Computed values

Task: estimate the ωB97M-V/C-PCM//B3LYP-D4 result for the aqueous HF + H3O⁺ etch step on SiN_x (cage cluster Si4(NH)6, Si-N bond broken at corner Si(NH2)-NH, other corners H-passivated) (adduct-free direct pathway, 1 M etchant as a preformed complex, 3 added explicit waters) (remark: this method missed its lab check).
Answer: ΔG(separated reactants → reactant complex) at 25 °C -37.8 kJ/mol, Gibbs free energy of the transition state (Si–F formation, Si–N cleavage, 2 H transfers) relative to the separated reactants at 25 °C -18.2 kJ/mol and G(product complex) − G(separated reactants) at 25 °C -192.0 kJ/mol